Computed values

When Y4Fe3CoB4 in P-4m2 is calculated with PBEsol+DMFT at 600 K with a fixed double counting, paramagnetic, the computed paramagnetic-phase band gap from dynamical mean-field theory is 0.0 eV, the mass enhancement m*/m from DFT+DMFT is 1.54, the DMFT electronic specific heat coefficient per formula unit is 56.0 mJ/(mol K²), the largest equal-time local moment along one axis in DMFT is 1.91 μB and the largest dynamically screened local magnetic moment along a single axis in the paramagnetic phase (DMFT) is 0.81 μB.
We ran PBEsol+DMFT at 600 K with a fixed double counting, paramagnetic on GaTi2V in No. 63 (double counting: fixed, bands: pbesol, kelvin: 600) and found that its computed paramagnetic-phase band gap from dynamical mean-field theory is 0.0 eV, its mass enhancement m*/m from DFT+DMFT is 1.38, its DMFT electronic specific heat coefficient per formula unit is 11.0 mJ/(mol K²), its largest dynamically screened local magnetic moment along a single axis in the paramagnetic phase (DMFT) is 0.60 μB and its largest equal-time local moment along one axis in DMFT is 1.98 μB.